Calculated properties

La8Sn3Bi3 (space group C2) | r2SCAN+rVV10 | mean Bader charge (La): 1.31 e | mean Bader charge (Sn): -1.86 e | mean Bader charge (Bi): -1.65 e
Ca2Rh4InGe3 (space group P-4m2) | r²SCAN | shear modulus: 34.8 GPa | Young's modulus: 95.4 GPa | Poisson ratio: 0.37 | density: 7.38 g/cm³ | hydrostatic bulk modulus: 121 GPa | universal anisotropy index: 0.38
Ti2AlSi2 (space group P4/mbm) | r²SCAN | nearest neighbours (Si–Si): 2.36 Å | nearest neighbours (Al–Si): 2.54 Å | nearest neighbours (Ti–Si): 2.56 Å
Lu3Y13O24 (space group P1) | r²SCAN | formation energy: -3.9 eV per atom